DFT results

According to TASK, a regular Si-Si bond with added N near the interface of SiO₂ on Si₀.₇₅Ge₀.₂₅(001) strained to Si (1.6 Å into the Si0.75Ge0.25 from interface 1) (remark: one site in one model; a metastable level in HSE06; the defect moves or rebonds away from this site; its rebonding leaves an atom further out short of a bond; the same calculation in HSE06 missed its lab check) has a transition level above valence band of Si0.75Ge0.25 (+1/0) of 0.57 eV.